Computed values

When cubic Fe₄Co₃NiAl₈ (space group Pm-3m) is calculated with r2SCAN, the energy of mixing from FeNiAl2 and FeCoAl2 in the Fm-3m structure is -7.977 meV/atom.